First-principles data

Task: estimate the vdW-DF result for In1 Ti3 [I4/mmm] (remark: doubtful: it includes the strain energy of another functional's geometry).
Answer: formation energy -0.06 eV per atom

Task: estimate the DFT-r2SCAN result for Al1 H5 K2 [P4/mmm].
Answer: formation energy -0.32 eV per atom

Task: estimate the DFT-PBEsol result for As6 In7 Sb1 [R3m].
Answer: formation energy -0.16 eV per atom

Task: estimate the DFT-PBEsol result for Be2 Hg1 S1 Se2 [Cmc21].
Answer: formation energy -0.64 eV per atom

Q: What does DFT-HSE06 give for Ge1 Ni1 Pd1 Si1 [Pmn21] (remark: doubtful: it includes the strain energy of another functional's geometry)?
A: The formation energy is -0.47 eV per atom.

Task: estimate the DFT (LDA) result for In1 N1 Zn2 [P63/mmc] (remark: doubtful: it includes the strain energy of another functional's geometry).
Answer: formation energy 0.14 eV per atom

Task: estimate the PET-OMAD-S (machine-learned potential) result for Ag1 Zn6 Zr2 [P6/mmm].
Answer: formation energy -0.20 eV per atom

Q: What does DFT (LDA) give for Ba3Zr2PbO9 [P-3m1] (remark: doubtful: it includes the strain energy of another functional's geometry)?
A: The formation energy is -3.19 eV per atom.

Task: estimate the DFT-r2SCAN result for Ta6Ge2P [P-62m].
Answer: formation energy -0.46 eV per atom

Q: What does DFT-PBEsol give for Ca1 P1 Pt3 [I4mm]?
A: The formation energy is -0.87 eV per atom.

Q: What does DFT-HSE06 give for Al1 Au1 Ti1 Zn1 [F-43m]?
A: The formation energy is -0.25 eV per atom.

Q: What does r²SCAN+D3(BJ) give for Sr2CdH6 [Fm-3m]?
A: The formation energy is -0.34 eV per atom.

Task: estimate the DFT-PBEsol result for Mo2 Pt1 Ti1 [P42/mmc].
Answer: formation energy -0.34 eV per atom

Q: What does SCAN+rVV10 give for Au2 Mg1 Sr1 Zn2 [P-3m1]?
A: The formation energy is -0.67 eV per atom.

Q: What does DFT-HSE06 give for RhCu [Pm-3m]?
A: The formation energy is 0.11 eV per atom.

Task: estimate the PET-MAD-S 1.6 (machine-learned potential) result for Ag1 H2 K1 Rb4 Te2 [I4/mmm].
Answer: formation energy -0.68 eV per atom

Q: What does DFT (LDA) give for Ge1 Hf1 O8 Zr2 [C2/m] (remark: doubtful: it includes the strain energy of another functional's geometry)?
A: The formation energy is -3.30 eV per atom.

Q: What does DFT-HSE06 give for Ge1 Ni1 Zr1 [P-62m] (remark: doubtful: it includes the strain energy of another functional's geometry)?
A: The formation energy is -0.81 eV per atom.

Task: estimate the SCAN result for Bi1 Na3 Se4 [I-42m] (remark: doubtful: it includes the strain energy of another functional's geometry).
Answer: formation energy -0.68 eV per atom

Task: estimate the DFT-PBEsol result for IrPdGeSi [Pmn21].
Answer: formation energy -0.58 eV per atom

Task: estimate the DFT-PBEsol result for Na1 Rh1 Te2 [R-3m].
Answer: formation energy -0.54 eV per atom

Q: What does DFT (LDA) give for Al3 As1 N1 P1 [Imm2] (remark: doubtful: it includes the strain energy of another functional's geometry)?
A: The formation energy is -0.65 eV per atom.

Task: estimate the PET-OMat-S (machine-learned potential) result for Al3 In1 Ni4 [P4/mmm].
Answer: formation energy -0.51 eV per atom

Q: What does r²SCAN+D3(BJ)-ATM give for Al1 Ga1 P2 Se2 Te6 [P1]?
A: The formation energy is -0.16 eV per atom.